Relaxed structures from a DFT study of the step N-H* + HfBr4 → N-HfBr3* + HBr on β-Si3N4(0001) with 6.0 NH2 and 6.0 NH per nm²

They can include metastable forms, forms that only their symmetry keeps from distorting, and reference structures, such as a clean host or a free molecule. Many lattices were held, and may come from another functional. Learned potentials proposed many of the starting structures, and made any amorphous part.

A slab (3 Br, 44 H, 1 Hf, 69 N and 45 Si atoms), relaxed in r2SCAN+rVV10 with the first 60 atoms held:
162
Lattice="13.1581 0 0 -6.5791 11.3953 0 0 0 21" pbc="T T F"
H 10.907 0.976 4.75
H 6.859 1.361 4.75
H 1.971 1.461 4.75
H 4.328 4.775 4.75
H 0.28 5.159 4.75
H 8.55 5.26 4.75
H -2.251 8.573 4.75
H 6.859 8.958 4.75
H 1.971 9.058 4.75
H 4.546 1.866 5.11
H -0.657 2.727 5.11
H 9.269 3.005 5.109
H -2.033 5.664 5.11
H 5.922 6.525 5.11
H 2.689 6.803 5.109
H 4.546 9.463 5.11
H -0.657 10.323 5.11
H -3.89 10.602 5.109
N 8.772 0 5.947
Si 10.487 0.212 5.947
Si 7.731 1.379 5.947
Si 1.52 2.207 5.947
N -0.203 2.392 5.947
N 4.609 2.426 5.947
N 8.752 2.779 5.947
N 2.193 3.798 5.947
Si 3.908 4.011 5.947
Si 1.152 5.177 5.947
Si 8.099 6.006 5.947
N -1.97 6.225 5.947
N 6.376 6.191 5.947
N 2.173 6.577 5.947
N -4.386 7.597 5.947
Si -2.672 7.809 5.947
Si 7.731 8.975 5.947
Si 1.52 9.804 5.947
N -0.203 9.989 5.947
N 4.609 10.023 5.947
N -4.406 10.375 5.947
N 4.386 0 7.399
N 10.985 1.02 7.399
N 1.97 1.372 7.399
N 6.783 1.406 7.399
Si 5.059 1.591 7.399
Si -1.152 2.42 7.399
Si 9.251 3.586 7.399
N -2.193 3.799 7.399
N 4.406 4.818 7.399
N 0.203 5.205 7.399
N 8.549 5.171 7.399
Si -1.52 5.389 7.399
Si 5.427 6.218 7.399
Si 2.672 7.384 7.399
N 4.386 7.597 7.399
N -2.173 8.617 7.399
N 1.97 8.969 7.399
N 6.782 9.003 7.399
Si 5.059 9.188 7.399
Si -1.152 10.017 7.399
Si -3.908 11.183 7.399
Si 10.485 0.201 8.827
N -0.21 2.403 8.839
N 4.609 2.405 8.849
N 8.758 2.794 8.846
Si 8.095 6.01 8.847
N -1.954 6.218 8.844
N 6.366 6.188 8.848
N 2.181 6.587 8.844
Si 7.734 8.982 8.845
Si 1.506 9.806 8.844
N 8.767 0.001 8.86
Si 7.734 1.392 8.85
Si 1.513 2.206 8.854
N 2.193 3.797 8.871
Si 3.912 3.998 8.856
Si 1.159 5.184 8.851
N -4.385 7.602 8.867
Si -2.665 7.8 8.852
N -0.221 9.982 8.853
N 4.61 10.011 8.85
N -4.408 10.389 8.853
N 10.968 1.054 10.248
N 1.949 1.372 10.31
N 6.783 1.415 10.298
Si 5.063 1.567 10.309
Si -1.153 2.43 10.295
Si 9.261 3.616 10.294
N 4.396 4.797 10.319
N 0.223 5.23 10.309
N 8.587 5.199 10.287
Si -1.498 5.404 10.312
Si 5.421 6.195 10.308
Si 2.679 7.393 10.298
N -2.176 8.598 10.31
N 1.985 8.977 10.291
N 6.772 8.974 10.286
Si 5.052 9.189 10.33
Si -1.157 9.989 10.326
Si -3.936 11.185 10.331
N -2.18 3.814 10.403
N 4.387 7.588 10.392
N -2.205 11.371 10.427
Si 10.461 0.229 11.652
N -0.174 2.395 11.699
N 4.567 2.417 11.704
N 8.725 2.756 11.673
N 6.422 6.146 11.691
N -2.003 6.268 11.697
N 2.18 6.533 11.699
Si 7.689 8.931 11.736
Si 1.579 9.831 11.733
N -0.127 9.969 11.707
N 4.597 10.079 11.71
N -4.494 10.327 11.722
N 8.773 0.034 11.826
Si 7.711 1.383 11.762
Si 1.53 2.201 11.779
Si 3.893 3.981 11.773
Si 1.147 5.161 11.775
Si 8.117 5.989 11.761
Si -2.694 7.829 11.776
N 2.184 3.796 11.882
N 8.756 7.589 11.897
H 4.114 1.78 12.364
H -0.496 3.089 12.377
H -2.366 5.629 12.403
H 5.904 5.669 12.449
H 2.886 6.59 12.428
H -3.765 10.32 12.438
H -0.461 10.646 12.397
H 9.32 2.938 12.473
H 6.226 7.768 12.931
N 6.547 8.734 13.101
N 11.027 0.76 13.212
N 6.788 1.242 13.198
H 11.96 1.163 13.23
N 2.12 1.415 13.19
N 4.533 4.694 13.207
N 0.161 5.077 13.184
N 8.64 5.18 13.197
N -2.297 8.741 13.178
N 2.267 9.119 13.186
H 2.107 8.123 13.299
H 6.047 1.891 13.407
H 8.174 4.317 13.441
H -0.468 5.846 13.368
H -1.328 8.94 13.377
H 1.69 0.544 13.48
H 5.02 4.063 13.828
H 4.089 5.422 13.755
Hf 4.623 9.843 13.785
H 10.423 1.208 13.891
H 7.284 0.926 14.025
H 2.174 2.032 13.992
H 0.649 4.799 14.026
H 8.669 5.789 14.006
H -2.808 8.517 14.021
H 7.079 8.685 13.971
H 1.882 9.575 14.02
Br 4.357 7.544 15.035
Br 6.537 10.855 15.296
Br 2.935 10.922 15.66

A slab (3 Br, 44 H, 1 Hf, 69 N and 45 Si atoms), relaxed in rev-vdW-DF2 with the first 60 atoms held:
162
Lattice="13.1581 0 0 -6.5791 11.3953 0 0 0 21" pbc="T T F"
H 10.907 0.976 4.75
H 6.859 1.361 4.75
H 1.971 1.461 4.75
H 4.328 4.775 4.75
H 0.28 5.159 4.75
H 8.55 5.26 4.75
H -2.251 8.573 4.75
H 6.859 8.958 4.75
H 1.971 9.058 4.75
H 4.546 1.866 5.11
H -0.657 2.727 5.11
H 9.269 3.005 5.109
H -2.033 5.664 5.11
H 5.922 6.525 5.11
H 2.689 6.803 5.109
H 4.546 9.463 5.11
H -0.657 10.323 5.11
H -3.89 10.602 5.109
N 8.772 0 5.947
Si 10.487 0.212 5.947
Si 7.731 1.379 5.947
Si 1.52 2.207 5.947
N -0.203 2.392 5.947
N 4.609 2.426 5.947
N 8.752 2.779 5.947
N 2.193 3.798 5.947
Si 3.908 4.011 5.947
Si 1.152 5.177 5.947
Si 8.099 6.006 5.947
N -1.97 6.225 5.947
N 6.376 6.191 5.947
N 2.173 6.577 5.947
N -4.386 7.597 5.947
Si -2.672 7.809 5.947
Si 7.731 8.975 5.947
Si 1.52 9.804 5.947
N -0.203 9.989 5.947
N 4.609 10.023 5.947
N -4.406 10.375 5.947
N 4.386 0 7.399
N 10.985 1.02 7.399
N 1.97 1.372 7.399
N 6.783 1.406 7.399
Si 5.059 1.591 7.399
Si -1.152 2.42 7.399
Si 9.251 3.586 7.399
N -2.193 3.799 7.399
N 4.406 4.818 7.399
N 0.203 5.205 7.399
N 8.549 5.171 7.399
Si -1.52 5.389 7.399
Si 5.427 6.218 7.399
Si 2.672 7.384 7.399
N 4.386 7.597 7.399
N -2.173 8.617 7.399
N 1.97 8.969 7.399
N 6.782 9.003 7.399
Si 5.059 9.188 7.399
Si -1.152 10.017 7.399
Si -3.908 11.183 7.399
Si 10.488 0.207 8.842
N 8.767 0.001 8.88
Si 7.727 1.391 8.867
Si 1.518 2.201 8.87
N -0.209 2.406 8.851
N 4.606 2.404 8.861
N 8.759 2.793 8.859
N 2.194 3.797 8.891
Si 3.915 4.005 8.873
Si 1.151 5.183 8.868
Si 8.1 6.005 8.863
N -1.954 6.218 8.856
N 6.366 6.188 8.86
N 2.181 6.585 8.857
N -4.385 7.602 8.885
Si -2.662 7.806 8.868
Si 7.726 8.982 8.862
Si 1.51 9.801 8.86
N -0.221 9.984 8.865
N 4.609 10.01 8.864
N -4.408 10.389 8.866
N 10.972 1.056 10.274
N 1.945 1.369 10.339
N 6.781 1.422 10.328
Si 5.055 1.573 10.335
Si -1.142 2.433 10.321
Si 9.26 3.607 10.319
N 0.222 5.235 10.34
N 8.589 5.198 10.316
Si -1.504 5.412 10.339
Si 5.432 6.198 10.335
Si 2.676 7.383 10.324
N -2.171 8.596 10.34
N 1.983 8.973 10.319
N 6.77 8.976 10.316
N -2.179 3.815 10.428
N 4.402 4.795 10.351
N 4.387 7.587 10.415
Si 5.045 9.194 10.358
Si -1.149 9.992 10.351
Si -3.938 11.176 10.357
N -2.206 11.37 10.45
Si 10.465 0.238 11.696
N -0.18 2.396 11.748
N 8.729 2.759 11.719
N 6.421 6.15 11.738
N -2 6.263 11.747
N 2.184 6.536 11.746
Si 7.701 1.385 11.807
Si 1.531 2.191 11.825
N 4.565 2.408 11.752
Si 3.898 3.983 11.818
Si 1.14 5.162 11.822
Si 8.124 5.982 11.805
Si -2.687 7.837 11.822
Si 7.681 8.932 11.781
Si 1.582 9.823 11.775
N -0.132 9.973 11.752
N 4.596 10.076 11.757
N -4.49 10.331 11.769
N 8.772 0.035 11.871
N 2.184 3.795 11.933
N 8.759 7.589 11.945
H 4.088 1.762 12.404
H -0.498 3.115 12.419
H -2.393 5.613 12.443
H -0.459 10.677 12.434
H 9.354 2.925 12.511
H 5.896 5.647 12.491
H 2.908 6.591 12.471
H -3.74 10.306 12.477
H 6.22 7.747 12.986
N 2.136 1.404 13.245
N 0.145 5.065 13.239
N 6.537 8.726 13.159
N -2.297 8.765 13.232
N 2.266 9.112 13.245
N 11.034 0.768 13.267
N 6.771 1.227 13.252
H 11.974 1.182 13.28
N 4.553 4.698 13.261
N 8.661 5.172 13.251
H -0.501 5.833 13.422
H 2.103 8.107 13.358
H -1.32 8.978 13.426
H 1.706 0.524 13.541
H 6.014 1.873 13.459
H 8.2 4.296 13.498
H 4.111 5.438 13.813
Hf 4.609 9.84 13.842
H 5.024 4.048 13.89
H 10.421 1.218 13.953
H 7.08 8.685 14.034
H 7.282 0.921 14.087
H 2.18 2.033 14.051
H 0.646 4.796 14.088
H 8.677 5.79 14.066
H -2.803 8.518 14.084
H 1.867 9.577 14.081
Br 4.338 7.543 15.114
Br 6.518 10.846 15.379
Br 2.903 10.944 15.71

A slab (3 Br, 44 H, 1 Hf, 69 N and 45 Si atoms), relaxed in PBEsol with the first 60 atoms held:
162
Lattice="13.1581 0 0 -6.5791 11.3953 0 0 0 21" pbc="T T F"
H 10.907 0.976 4.75
H 6.859 1.361 4.75
H 1.971 1.461 4.75
H 4.328 4.775 4.75
H 0.28 5.159 4.75
H 8.55 5.26 4.75
H -2.251 8.573 4.75
H 6.859 8.958 4.75
H 1.971 9.058 4.75
H 4.546 1.866 5.11
H -0.657 2.727 5.11
H 9.269 3.005 5.109
H -2.033 5.664 5.11
H 5.922 6.525 5.11
H 2.689 6.803 5.109
H 4.546 9.463 5.11
H -0.657 10.323 5.11
H -3.89 10.602 5.109
N 8.772 0 5.947
Si 10.487 0.212 5.947
Si 7.731 1.379 5.947
Si 1.52 2.207 5.947
N -0.203 2.392 5.947
N 4.609 2.426 5.947
N 8.752 2.779 5.947
N 2.193 3.798 5.947
Si 3.908 4.011 5.947
Si 1.152 5.177 5.947
Si 8.099 6.006 5.947
N -1.97 6.225 5.947
N 6.376 6.191 5.947
N 2.173 6.577 5.947
N -4.386 7.597 5.947
Si -2.672 7.809 5.947
Si 7.731 8.975 5.947
Si 1.52 9.804 5.947
N -0.203 9.989 5.947
N 4.609 10.023 5.947
N -4.406 10.375 5.947
N 4.386 0 7.399
N 10.985 1.02 7.399
N 1.97 1.372 7.399
N 6.783 1.406 7.399
Si 5.059 1.591 7.399
Si -1.152 2.42 7.399
Si 9.251 3.586 7.399
N -2.193 3.799 7.399
N 4.406 4.818 7.399
N 0.203 5.205 7.399
N 8.549 5.171 7.399
Si -1.52 5.389 7.399
Si 5.427 6.218 7.399
Si 2.672 7.384 7.399
N 4.386 7.597 7.399
N -2.173 8.617 7.399
N 1.97 8.969 7.399
N 6.782 9.003 7.399
Si 5.059 9.188 7.399
Si -1.152 10.017 7.399
Si -3.908 11.183 7.399
Si 10.485 0.208 8.838
N -0.207 2.407 8.847
N 8.766 0.002 8.88
Si 7.727 1.391 8.86
Si 1.519 2.201 8.864
N 4.603 2.406 8.856
N 8.759 2.79 8.852
N 2.193 3.797 8.891
Si 3.912 4.005 8.867
Si 1.15 5.181 8.862
Si 8.101 6.007 8.855
N -1.956 6.218 8.851
N 6.369 6.19 8.854
N 2.179 6.582 8.851
N -4.382 7.602 8.882
Si -2.661 7.806 8.862
Si 7.73 8.979 8.854
Si 1.511 9.802 8.855
N -0.218 9.986 8.859
N 4.605 10.012 8.854
N -4.406 10.386 8.859
N 10.978 1.058 10.266
N 1.944 1.361 10.327
N 6.776 1.431 10.315
Si 5.048 1.574 10.329
Si -1.139 2.437 10.315
Si 9.261 3.603 10.308
N 4.405 4.799 10.337
N 0.216 5.238 10.329
N 8.584 5.189 10.301
Si -1.511 5.411 10.333
Si 5.435 6.202 10.325
Si 2.677 7.378 10.315
N -2.161 8.598 10.326
N 1.984 8.967 10.308
N 6.765 8.974 10.299
Si 5.041 9.189 10.338
Si -1.143 9.997 10.344
Si -3.934 11.17 10.349
N -2.181 3.813 10.423
N 4.386 7.584 10.402
N -2.205 11.37 10.443
Si 10.469 0.233 11.679
N -0.177 2.407 11.741
N 4.546 2.403 11.745
N 8.738 2.748 11.707
N 6.417 6.152 11.733
N -2.027 6.256 11.738
N 2.184 6.529 11.734
N -0.122 9.993 11.741
N 4.593 10.072 11.728
Si 7.704 1.377 11.781
Si 1.533 2.193 11.804
Si 3.898 3.989 11.797
Si 1.139 5.155 11.802
Si 8.119 5.983 11.781
Si -2.699 7.838 11.795
Si 7.676 8.93 11.76
Si 1.591 9.824 11.759
N -4.475 10.314 11.754
N 8.778 0.035 11.86
N 2.187 3.794 11.929
N 8.751 7.587 11.929
H 3.997 1.767 12.361
H -0.457 3.174 12.385
H -2.52 5.611 12.382
H -3.684 10.204 12.42
H -0.403 10.763 12.383
H 9.438 2.825 12.453
H 5.895 5.584 12.459
H 2.915 6.569 12.454
H 6.224 7.727 12.915
N 6.521 8.715 13.116
N 11.054 0.75 13.244
N 6.737 1.207 13.193
H 11.99 1.181 13.233
N 2.154 1.385 13.199
N 4.592 4.712 13.217
N 0.106 5.048 13.181
N 8.691 5.161 13.198
N -2.301 8.807 13.166
N 2.287 9.107 13.212
H 5.943 1.834 13.327
H -0.614 5.771 13.26
H 2.131 8.097 13.311
H -1.322 9.091 13.257
H 1.78 0.458 13.422
H 8.305 4.231 13.369
H 4.206 5.512 13.738
Hf 4.614 9.822 13.793
H 4.949 4.029 13.887
H 10.447 1.164 13.96
H 2.133 1.969 14.039
H 8.639 5.733 14.044
H 7.049 8.676 14.001
H 7.222 0.944 14.057
H 0.573 4.868 14.071
H -2.709 8.531 14.06
H 1.909 9.567 14.064
Br 4.329 7.529 15.048
Br 6.504 10.794 15.338
Br 2.936 10.91 15.662
